{"formula": "H transfer to the surface (SiH4* → SiH3* + H*) on the Si-terminated (112) slab of tetragonal MoSi2 with a preadsorbed F layer of 14.5 atoms nm⁻²", "case": "1.24 nm² cell", "xc": "RPBE//rev-vdW-DF2", "remark": "the layer has a lower arrangement that the search missed; the barrier may be too high, as the path starts above the reactants' lowest state; the saddle has no imaginary mode on a rigid slab; the surface itself rearranges; the layer rearranges into a higher form than its reference, and a lower one may exist; may include a further rebuilding of the surface", "transition-state energy referenced to the vapour-phase reactant [eV]": 2.04, "ΔΔE_TS (covered − clean, each vs. gas phase) [eV]": 1.34}
{"formula": "reaction Ti(CH3)Cl3(g) + 4 SiH2I2(g) → TiSi2(s) + 3/2 SiCl2(g) + 1/2 SiI2(g) + CH4(g) + 7 HI(g)", "xc": "r²SCAN+rVV10//rev-vdW-DF2", "remark": "this method missed its lab check, putting depositions too far uphill", "reaction energy without zero-point or thermal corrections [eV]": 6.96, "ΔrG at 200 °C, pi = 1 bar for every gas [eV]": 3.76, "ΔrG at 300 °C, pi = 1 bar for every gas [eV]": 3.16, "ΔrG at 400 °C, pi = 1 bar for every gas [eV]": 2.56}
{"formula": "Ru_2 cluster on 1L-MoS2", "case": "lowest form found, unreacted with the surface", "xc": "PBEsol", "remark": "the same calculation in r2SCAN+rVV10 missed its lab check; a much lower form may have been missed; rests on an intact structure that is metastable against reacting with the surface", "−E_form per atom of the adsorbed cluster, relative to isolated adatoms (positive = stable) [eV]": 0.62, "E_(N−1) + E1 − EN (adsorbed clusters and isolated adatom) [eV]": 1.24, "ΔE per atom relative to bulk metal [eV]": 3.39, "per-atom atomisation energy of the adsorbed cluster into gas-phase atoms, leaving the clean slab [eV]": 4.38}
{"formula": "RhSi", "sg": "P213", "case": "randomly distributed substitutional Rh on Si sites, 6.2 per 100 lattice sites, or 12% of the Si sites", "xc": "PBEsol", "typical nearest-neighbor distance d(Si–Si) [angstrom]": 2.84, "typical shortest Si–Rh distance for each Si atom [angstrom]": 2.41, "typical nearest-neighbor distance d(Rh–Rh) [angstrom]": 2.69}
{"formula": "BHN(C(CH3)(NCH3))(CH3)* → BN(C(CH3)(NCH3))(CH3)* + H* on the Ru(10-15) surface", "xc": "RPBE//rev-vdW-DF2", "remark": "a bond is so stretched that an adsorbate may be little more than its pieces", "reaction barrier measured from the adsorbed reactant [eV]": 0.33}
{"formula": "low quartz (O2Si)", "case": "H interstitial defect paired with Si-site Al, charge 0, C1 symmetry, atom: the defect's H, with 1 O as neighbours", "xc": "r2SCAN", "largest principal self-force constant with all other atoms frozen [eV/Å²]": 43.2, "on-site IFC (intermediate axis, other atoms fixed) [eV/Å²]": 4.75, "on-site force constant along the softest direction (all other atoms fixed) [eV/Å²]": 0.94, "harmonic zero-point energy difference (H minus D) [meV]": 89}
{"formula": "bare (110) face of tungsten", "case": "reaction HfCpCl3 → C5H4Cl3Hf* + H* (by C-H scission; HfCpCl3 = trichloro(cyclopentadienyl)hafnium), 1.13 nm² cell, gas at 10 Pa", "xc": "transition-state theory on rev-vdW-DF2//r²SCAN+rVV10", "remark": "this method missed its lab check on sticking probabilities; a lower path may exist; the adsorbed molecule has a nearly broken bond; with estimated vibrations", "log10(net TOF / s⁻¹) at 150 °C, without competing reactions": 4.1, "log10(net TOF / s⁻¹) at 250 °C, without competing reactions": 4.1, "log10(net TOF / s⁻¹) at 350 °C, without competing reactions": 4.1, "log10(net TOF / s⁻¹) at 450 °C, without competing reactions": 4.0}
{"formula": "amorphous GaZnO_x (Ga/Zn = 1/5)", "case": "Zn atom (neighbours O at 1.93, 1.94, 1.94 and 2.13 Å; nearest metal Zn at 2.87 Å; 7.24 Å from the defect) at an O vacancy holding one H (charge 0; as H on metal; the missing O was bonded to 1 Ga and 2 Zn; nearest metals Zn at 1.8 Å, Zn at 2.1 Å, Zn at 2.7 Å, Zn at 2.8 Å and Ga at 2.8 Å)", "xc": "LAK on r²SCAN geometries", "remark": "not checked against measurements; a learned potential made the glass; the structure isn't a minimum in HSE06; the isotropic part lacks core polarization; this form is never the stable one in HSE06", "isotropic ⁶⁷Zn hyperfine coupling constant [MHz]": 5.9, "smallest-magnitude principal value of the ⁶⁷Zn hyperfine tensor [MHz]": 4.9, "⁶⁷Zn HFC tensor principal value of intermediate magnitude [MHz]": 5.2, "principal value of A(⁶⁷Zn) with the largest magnitude [MHz]": 7.6}
{"formula": "gas-phase PH3⁺ formation via e⁻ + Co(CO)(NO)(PH3) → Co(CO)(NO) + PH3⁺ + 2e⁻", "xc": "CCSD(T)//ωB97X-D3(BJ)", "remark": "not checked against measurements; some of this molecule's thresholds have a large triples correction", "thermochemical threshold at 0 K [eV]": 11.21}
{"formula": "lone gold (Au) atom on free-standing monolayer h-BN with an isolated B vacancy, lattice stretched 2% in both in-plane directions", "xc": "HSE06+rVV10 on r²SCAN+rVV10 geometries", "remark": "the same calculation in r2SCAN+rVV10 missed its lab check", "depth of the deepest binding site below the free-atom energy (positive if bound) [eV]": 3.92, "transition-state energy for penetration relative to the free atom [eV]": -3.18, "energy at the global minimum site vs. adatom on the pristine sheet [eV]": -3.56, "energy of the penetration transition state referenced to the adatom on the pristine sheet [eV]": -2.82}
{"formula": "aqueous [Au(C2O4)(OH)]²⁻ ion", "case": "linear, singlet, ligand bound by 1 carboxyl O; ligand, in any protonation state: oxalate", "xc": "ωB97M-V/SMD//B3LYP-D4 with no outer waters", "orbital energy of the HOMO [eV]": -9.149, "E_LUMO (possibly a diffuse state) [eV]": 1.071, "gas-to-solution transfer energy (continuum solvent model) [kJ/mol]": -801.8, "magnitude of the dipole moment with the center of mass as origin [D]": 17.46}
{"formula": "amorphous phase of In-Ga-Zn-O with 10:1:1 cation stoichiometry", "case": "In atom (bonded to 6 O; to 5 O without the defect; 3.63 Å from the defect) at an O vacancy holding one H (charge -1; as H on metal; the missing O was bonded to 3 In; nearest metals In at 2.1 Å, In at 2.2 Å, In at 2.4 Å, Ga at 2.9 Å and In at 3.5 Å)", "xc": "r2SCAN", "remark": "such values missed their lab check, which had only other elements; a learned potential made the glass; it may ionize in a larger cell; metals trap two of the electrons, and in HSE06 such forms are almost never as stable as charge +1; includes a lasting rearrangement of the glass", "C_Q(¹¹⁵In) [MHz]": 223, "ηQ": 0.73}